First-principles data

amorphous SiO2 with 4.1 OH per nm², adsorbed product of the step O-SiH2I* + H2O → O-SiH2(OH)* + HI (earlier: SiH2I2 binds at O-H and loses I as HI), coverage 0.69 per nm²; r²SCAN on r²SCAN+rVV10 geometries (remark: one small patch, and a learned potential made the glass; the surface is metastable, as it has a lower form; the product may have lower forms); adsorbate-induced vacuum level shift relative to the adsorbate-free surface -0.10 eV
hydroxylated (-111) surface of monoclinic HfO₂ with 2.3 terminal and 2.3 bridging OH groups per nm², intact adsorbed HfBr4, coverage 0.76 per nm²; r²SCAN on r²SCAN+rVV10 geometries (remark: at best metastable, as a reacted form is lower; a bond of the surface opens); adsorbate-induced vacuum level shift relative to the adsorbate-free surface 0.80 eV
hydroxylated α-Al2O3(0001), with 15.3 bridging OH per nm², adsorbed product of the step O-H* + MoF6 → O-MoF5* + HF, coverage 0.73 per nm²; r²SCAN on r²SCAN+rVV10 geometries (remark: the product may have lower forms); adsorbate-induced vacuum level shift relative to the adsorbate-free surface 1.43 eV
Si(100)-(2×1):H with H–Si–Si–H dimers, adsorbed product of the step Si-H* + Hf(MeCp)2Me(OMe) → Si-Hf(MeCp)2(OMe)* + CH4, coverage 0.85 per nm²; r²SCAN on r²SCAN+rVV10 geometries (remark: the product may have lower forms); adsorbate-induced vacuum level shift relative to the adsorbate-free surface -1.18 eV